Computed values

compound	space group	system	theory	energy relative to the unstrained cell [meV/atom]	uniaxial stress, positive in tension [GPa]
ordered AlP0.5Sb0.5	P3m1	-1.5% uniaxial strain along [11-20]	TM	1.693	-1.499